SO2 in P41212 | r2SCAN+rVV10 | net moment: 0.00 μB/atom
Bi2InS4Cl in C2/m, No. 12 | r²SCAN | mean electron mass: 0.28 m_e
lead tin iodide PbSnI4 in C2/m, No. 12 | rev-vdW-DF2 | net moment: 0.00 μB/atom
D019 ZrNi3 in P63/mmc | r²SCAN | energy of formation: -0.44 eV/atom
ZrReBe in Pnma | r²SCAN | energy of formation: -0.33 eV/atom
ordered Ge0.5Si0.5S2 in I-4, No. 82 | r²SCAN | volume: 23.3 Å³/atom
wurtzite LiF | r²SCAN | density: 2.19 g/cm³ | energy above competing phases: 32 meV/atom | cohesive energy: 4.37 eV/atom; vs observed: LiF (Fm-3m): density 2.646 g/cm³ (single crystal, extrapolated to 0 K), cohesive energy 850 kJ/mol
Bi(CO3)F in Fdd2, No. 43 | HSE06 (remark: without LO-TO splitting) | top optical phonon: 1583 cm-1
thallium silver selenide TlAgSe in Pnma, No. 62 | r2SCAN, of the electrons alone, at long wavelengths | refractive index: 3.622 | birefringence: 0.250
Fe2P-type Pt2Ge in P-62m, No. 189, compare: structure | RPBE against the same structure | energy in RPBE above the lower structure in its try's report: 56 meV per atom
Ti2NbO2N3 in Cmcm, No. 63 | PBEsol (remark: without LO-TO splitting) | top optical phonon: 732 cm-1
sodium titanium sulfide Na4TiS4 in I-42m, No. 121 | DD-r2SCANH | calculated band gap: 4.98 eV
zinc nickel oxide Zn2NiO4 in Cmmm, No. 65 | r²SCAN | energy of formation: -1.30 eV/atom
KTlCl2 in Fm-3m | r2SCAN+rVV10 | density: 4.87 g/cm³ | energy above competing phases: 22 meV/atom | cohesive energy: 3.20 eV/atom
lithium strontium nickel nitride Li3SrNi3N3 in Pmm2, No. 25 | r2SCAN+rVV10, from the Fermi surface | mean plasma frequency: 5.00 eV
rubidium sodium telluride RbNaTe in Pnma, No. 62 | r2SCAN+rVV10 | energy of formation: -1.21 eV/atom
Na2AgSbS3 in Cm, No. 8 | r²SCAN | calculated least direct gap: 2.26 eV
VGaAl2 in P4/nmm | r²SCAN | energy of formation: -0.29 eV/atom
KAu2P in P4/nmm | HSE06 | calculated band gap: 0.54 eV
actinium magnesium oxide Ac2MgO4 in I4/mmm, No. 139 | HSE06 | energy of formation: -3.21 eV/atom
potassium lutetium zinc germanide KLu2Zn3Ge3 in P-6m2, No. 187 | r²SCAN | net moment: 0.00 μB/atom
magnesium titanium nitride MgTiN2 in P-6m2, No. 187 | HSE06 | calculated least direct gap: 1.30 eV
pyrochlore-type La2Zr2O7 | r2SCAN, of the electrons alone, at long wavelengths | refractive index: 2.113 | birefringence: 0.000
LiGaSi2N4 in Pmn2_1, No. 31 | r2SCAN+rVV10 | energy of formation: -1.17 eV/atom